DFT results

* HfZr₂N₃ in #164: optB86b-vdW near-Fermi-level density of states (DOS, window half-width ≈ 0.2 eV) 0.301 states/eV per atom